Computed values

bare C54-TiSi2(001), surface Ti atom (bonded to 8 Si, and to P of the adsorbate; 0.1 Å below the adsorbate-free surface's top heavy atom) beside intact adsorbed PCl3, coverage 0.64 per nm² | RPBE ΔSCF on r²SCAN+rVV10 geometries (remark: its lab check passed, but had no case like this; the thin slab distorts; the surface is metastable, as it has a lower form; its calibration, in a metal, may not carry over; at best metastable, as a reacted form is lower) | Ti 2p3/2 BE (vs. E_F, one-point calibration to experiment) 453.45 eV
bare TiO2 anatase (101) surface, surface Ti atom (bonded to 5 O, and to S of the adsorbate; 0.7 Å below the adsorbate-free surface's top heavy atom) beside intact adsorbed EtSH, adsorbate coverage of 0.86 per nm² | PBEsol ΔSCF on r²SCAN+rVV10 geometries (remark: its lab check passed, but had no case like this; its calibration, in a metal, may not carry over; less sure for a transition metal in a compound) | Ti 2p3/2 binding energy (referenced to the vacuum level of the adsorbate-free surface, calibrated to one measured line) 462.88 eV